Computed values

crystal  case  method  remark  result
H-transfer step from adsorbed CH3C(C)C(CH)CH3 to the Ru(0001) surface, CH3C(C)C(CH)CH3* → CH3C(C)C(C)CH3* + H*  -  r2SCAN+rVV10//rev-vdW-DF2  the same calculation in rev-vdW-DF2 missed its lab check  transition-state energy relative to the adsorbed reactant 0.31 eV
HCO(ads) → CH(ads) + O(ads) on Mo(110) at an O precoverage of 10.7 nm⁻²  slab area 1.12 × 10⁻¹⁴ cm² per cell  r2SCAN+rVV10//rev-vdW-DF2  the same calculation in rev-vdW-DF2 missed its lab check on clean surfaces' barriers; the layer has a lower arrangement that the search missed; the barrier may be far too high, as the path may not begin at the reactant's lowest pose  transition-state energy relative to the adsorbed reactant 1.41 eV; activation energy of the reverse reaction from the separately adsorbed products 2.85 eV; ΔE_TS relative to the clean surface (gas-phase reference for both) 1.55 eV